{"formula": "zinc-blende InP", "sg": "F-43m", "case": "Cl on P's site, neutral, Cl relaxed off the site, like an interstitial beside a vacancy, 1e20 defects/cm³", "xc": "HSE06 (partly with r2SCAN force constants) + T-matrix and Boltzmann transport", "remark": "the same calculation in r2SCAN missed its lab check; rough, as an atom is too loosely held to be harmonic", "suppression of the phonon thermal conductivity at 300 K [%]": 80, "increase in thermal resistivity at 300 K [m K/kW]": 57}
{"formula": "amorphous indium-zinc oxide (1:2 In:Zn)", "case": "O atom (bonded to 2 In and 2 Zn; 3.19 Å from the defect) at interstitial H (charge -1; as a hydroxyl; nearest metals Zn at 2.5 Å, In at 2.8 Å, Zn at 2.9 Å, Zn at 3.1 Å and In at 3.1 Å)", "xc": "HSE06 on r2SCAN geometries", "remark": "such values missed their lab check; a learned potential made the glass; it may ionize in a larger cell; metals trap two of the electrons, and in HSE06 such forms are almost never as stable as charge +1", "¹⁷O QCC (C_Q) [MHz]": 2.25}
{"formula": "bond-breaking step SiH4* → SiH3* + H* on chlorine-precovered molybdenum (321), 7.2 Cl nm⁻²", "case": "1.11 nm² cell", "xc": "RPBE//rev-vdW-DF2", "remark": "not checked against measurements; an adsorbed state may be short-lived; it may split as it lands", "reaction energy for separately adsorbed reactants and products [eV]": -1.51}
{"formula": "ZrO2 in non-crystalline form", "case": "reaction Zr-O + H2S → Zr-SH + H-O of one molecule with one Zr-O bond, at one 2.04 Å bond picked as typical, with the attacked Zr bonded to 6 O, and the leaving O to 3 Zr at angles of 106° and 142° to the bond", "xc": "r2SCAN+rVV10", "remark": "this method missed its lab check on reaction energies; a learned potential made the glass; other bonds change too; the search is unsure in glasses with a metal; the attacked bond doesn't fully break", "G(products) − G(reactants) at 25 °C with each gas at 1 bar [eV]": 2.19, "G(products) − G(reactants) at 400 °C with each gas at 1 bar [eV]": 2.88, "G(products) − G(reactants) at 900 °C with each gas at 1 bar [eV]": 3.77}